crystal & space group & system & method & remark & calculated band gap [eV] & expt. \\
\hline
Ag2CaSSe3Si & Cm & - & HSE & - & 2.34 & - \\
CdO3Sn & R-3c & -1% (0001) biaxial strain & HSE & - & 2.57 & unstrained CdO3Sn (perovskite): band gap = 3.0 eV \\
Ba3HfO7Sn & I4mm & - & DD-RSH-CAM & - & 5.72 & - \\
Co6FeMn & Cmmm & - & GGA-PBEsol & doubtful & 0.00 & - \\
CoMgSc2 & P4/mmm & - & HSEsol & - & 0.00 & - \\
C8H5ClN4 & P-1 & at 3 GPa & DD-RSH-CAM & - & 4.51 & - \\
B2PuRu3 & P6/mmm & - & HSE & - & 0.00 & - \\
Al7N2P5 & I-4m2 & - & HSE & - & 1.77 & - \\
Ta4Ir & I4/m & - & MGGAC & - & 0.00 & - \\
stannite CdCu2SiTe4 & I-42m & -4.5% (100) biaxial strain & SOGGA11-X & - & 2.76 & - \\
ordered Al0.875In0.125As & P-3m1 & fixed Al7InP8 cell & HSE03 & - & 0.00 & - \\
CuMnPd4 & P-1 & - & HSE12s & - & 0.00 & - \\